First-principles data

| formula | space group | case | theory | a-axis lattice constant [angstrom] | unit-cell edge length c [angstrom] | mean distance between the dopant and its 12 nearest neighbours [angstrom] | per-atom volume change ΔV/V$_0$ [%] |
|---|---|---|---|---|---|---|---|
| Ru3Ni | P-6m2 | Cu substituting for Ni, 1 in 9 | r2SCAN meta-GGA | 2.679 | 8.311 | 2.639 | 0.256 |